DFT results

Formula & Symmetry & Case & Functional & Remark & Result \\
\hline
clean Mo(110) & - & reaction Mo(CO)6 → Mo(CO)5* + CO* at a full inhibitor layer of butanethiol (bound by BuSH → C4H9S* + ½ H2; 5.9 per nm²), surface cell area 1.54 nm², p = 10 Pa & transition-state theory on r²SCAN+rVV10 & not checked against measurements; a higher saddle may lie on the way; from a constrained structure, not a true saddle; other bonds change too; the inhibitors move aside, over an unknown barrier; the top may be a constrained point on the way into the layer; with estimated vibrations & lg(k_rev/s⁻¹), T = 250 °C -9.8 \\
clean Ru(0001) & - & F atom (in F5W; bonded to W, and to Ru of the surface; F-W 1.97 Å, F-surface Ru 2.21 Å; one of 2 alike) of the adsorbed product of the step WF6 → WF5* + F*, coverage = 0.99/nm2 & r²SCAN ΔSCF on r²SCAN+rVV10 geometries & not checked against measurements; the product may have lower forms & F 1s BE shift (after adding the work function of the surface without adsorbates, reference: F attached to W in WF6 vapor) -3.94 eV; F 1s XPS shift due to initial-state effects, relative to W-bound F in WF6 vapor, after adding the work function of the surface without adsorbate -1.03 eV; final-state contribution to the F 1s core-level shift relative to F bonded to W in gas-phase WF6, with the work function of the adsorbate-free surface added -2.91 eV \\
loss of one I atom from adsorbed CH3I to the N/Ti-terminated TiN(100) surface, leaving CH3* and I* & - & - & optB88-vdW//rev-vdW-DF2 & not checked against measurements & reaction energy with each species adsorbed separately -1.46 eV \\
SiI3OC(CH3)(CHC(CH3)(O)) adsorbed on Si-terminated MnP-type RhSi(011) (axes b < a < c) & - & - & rev-vdW-DF2 & a lower, chelated state may have been missed & shortest O–Si bond length between adsorbate and surface 1.71 Å; shortest C–Si bond length between adsorbate and surface 1.96 Å; shortest I–Si bond length between adsorbate and surface 2.93 Å; shortest I–Rh bond length between adsorbate and surface 2.82 Å; maximum C–C bond distance in the adsorbate 1.52 Å; longest C-O bond length in the adsorbate 1.46 Å \\
α-quartz germanium dioxide & P3121 & N_O, lowest-energy configuration for each charge state & r2SCAN meta-GGA & not checked against measurements & lowest principal value of the elastic dipole tensor for q = -1, EF = E_VBM (positive = expansive) -1.9 eV; median eigenvalue of Pij for q = -1 and EF = Ev (positive = lattice expansion) 0.6 eV; most positive principal value of the elastic dipole tensor for charge state -1, Fermi level pinned at the VBM (positive for an expansive defect) 2.0 eV \\
AlMe2Cl adsorbed on bare tetragonal W2N(001), of the β-Mo2N type & - & not dissociated, surface concentration 0.68E14 cm-2 & r²SCAN+rVV10 & this method missed its lab check; the surface is metastable, as it has a lower form & adsorption energy relative to half a free dimethylaluminum chloride molecule, [AlMe2Cl]2 -2.49 eV \\
loss of one Cl atom from adsorbed SiCl2 to the Rh(111) surface, leaving SiCl* and Cl*, at a silicon precoverage of 15.9 atoms per nm² & - & slab cell with a surface area of 1.01 nm² & rev-vdW-DF2 & this method missed its lab check on clean surfaces' barriers & activation energy from the adsorbed reactant 0.39 eV; reverse activation barrier from the separately adsorbed products 0.20 eV; ETS − E(gas-phase reactant) -1.38 eV; transition-state energy relative to that on the clean surface, both referenced to the gas phase 1.92 eV \\
ruthenium monosilicide & Pm-3m & O_i, other low-energy O position, 2 Si + 2 Ru coordination, distance to nearest ideal Si site 1.60 Å & r2SCAN meta-GGA & not checked against measurements & ZPE-uncorrected site energy measured from the r2SCAN-preferred oxygen site (2-fold coordinated by silicon) 0.03 eV \\
B:AlN (layered hexagonal, held planar, 8.33 cat.% B, full dopant columns along [0001]) & - & no applied stress or strain, modeled with an Al44B4N48 cell & r²SCAN+rVV10 & not checked against measurements & ΔE relative to wurtzite 319.6 meV per formula unit \\
surface reaction AlH(CH3)2Cl(ads) + Rh(PF3)2(ads) → Al(CH3)2Cl(ads) + RhH(PF3)2(ads) on Al/Rh-terminated RhAl(110) & - & - & rev-vdW-DF2 & this method puts whole depositions too far uphill; a bond is so stretched that an adsorbate may be little more than its pieces & reaction energy with each species adsorbed separately 0.24 eV \\
CF2CCHCCF adsorbed on θ-CuAl2(001) with Al termination & - & - & detailed balance with unit sticking on rev-vdW-DF2 & this method missed its lab check on binding energies & log10(k_des/s⁻¹) at 200 °C -27.7; log10(k_des/s⁻¹) at 300 °C -19.4; log10(k_des/s⁻¹) at 400 °C -13.6 \\
the gas-phase silylation ZrCl4 + SiH4 → Zr(SiH3)Cl3 + HCl & - & - & ωB97X-D3(BJ) & - & length of the first reactant's zirconium–chlorine bond undergoing reaction 2.31 Å; Mayer bond order (MBO) of the reactive Zr–Cl bond in the first reactant 1.12; q_Hirshfeld(Zr) in the first reactant 0.63 e; H–Si interatomic distance for the bond undergoing reaction in the second reactant 1.48 Å; H–Si Mayer bond order in the second reactant (reacting bond) 0.96 \\